Formula & Space group & System & Theory & Remark & Isotropic ³⁵Cl hyperfine coupling a [MHz] & Axial ³⁵Cl hyperfine coupling b (A∥ = a + 2b) [MHz] \\
\hline
β-Ga2O3 & - & magnesium on the gallium site adjacent to chlorine on the oxygen site (Mg(Ga)–Cl(O)), charge +1, spin 1/2, on the O site with 3 Ga at a mean 1.91 Å and the Ga site with 6 O at a mean 2.00 Å, about C1 symmetry, nucleus: Cl with 2 Ga at 2.24 to 2.40 Å and 1 Mg at 2.40 Å, part of the defect, 3.14 Å from the atom with the most spin & PBEsol on HSE06 geometries & the isotropic part lacks core polarization; in a test radical the isotropic part was over 25% off the all-electron value & -0.41 & -0.48 \\
monoclinic ZrO2 & #14 & magnesium on the zirconium site adjacent to chlorine on the oxygen site (Mg(Zr)–Cl(O)), charge -2, spin 1/2, on the O site with 3 Zr at a mean 2.09 Å, about C1 symmetry, nucleus: Cl with 1 Mg at 2.35 Å and 2 Zr at 2.48 to 2.53 Å, part of the defect, 2.48 Å from the atom with the most spin & HSE06 & the isotropic part lacks core polarization; in a test radical the isotropic part was over 25% off the all-electron value & -1.28 & 0.62 \\